First-principles data

Calculations on InP (+2% biaxial strain in the (001) plane, other dimensions held) with HSE06@PBE yield a calculated band gap of 0.74 eV. Measurements on InP (F-43m) find a band gap of 1.3 eV (p-type).
With HSE, we obtain for AlB2N3 (space group Amm2) a calculated band gap of 3.84 eV.
With rev-vdW-DF2, we obtain for Sc3GaO6 (space group R3) (-1% biaxial strain in the (0001) plane) a calculated band gap of 4.29 eV.
Calculations on NbMo2CN2 (space group P3m1) with GGA-PBE yield a calculated band gap of 0.00 eV.
With HSE, we obtain for SnZrPb2O6 (space group Amm2) a calculated band gap of 3.41 eV.
With LDA, we obtain for cubic GaN (+2.4% biaxial strain in the (110) plane) a calculated band gap of 1.38 eV. Measurements on unstrained GaN (zincblende, F-43m) find a band gap of 3.3 eV (0 K, direct).
With optB88-vdW, we obtain for a sheet of ZrSe2 (on the lattice of ZrS2) (remark: doubtful: the gap is so narrow that the bands may be crossed or inverted) a calculated band gap of 0.11 eV.
Calculations on Hf2ZrVN4 (space group Pmm2) with r²SCAN (remark: doubtful) yield a calculated band gap of 0.00 eV.
With HSE06@PBE, we obtain for Cd2SeSO8 (space group Pm) (-1% biaxial strain in the (001) plane) a calculated band gap of 4.09 eV.
Calculations on 2H-SiC (space group P63mc) (at 10 GPa) with GW (G0W0 from PBE) yield a calculated band gap of 3.11 eV. Experiment gives SiC (2H, P63mc) at ambient pressure a band gap of 3.2 eV.
With WC, we obtain for GaSc4Y3N8 (space group Pmmm) (+2% uniaxial strain along [100]) (remark: doubtful: the gap is so narrow that the bands may be crossed or inverted) a calculated band gap of 0.04 eV.
Calculations on Hf3SiO8 (space group Immm) with GW (G0W0 from PBE) yield a calculated band gap of 4.36 eV.
Calculations on InSc2N3 (space group Immm) (+2.4% biaxial strain in the (001) plane, other dimensions held) with HSE yield a calculated band gap of 2.29 eV.
With GW (G0W0 from PBE), we obtain for ordered In0.25Ga0.5Al0.25As (space group Cm) a calculated band gap of 0.94 eV.
Calculations on TiNaO3 (space group P4mm) with PW91 yield a calculated band gap of 0.00 eV.
Calculations on VTaN2 (space group P4/mmm) (at 10 GPa) with PW91 yield a calculated band gap of 0.00 eV.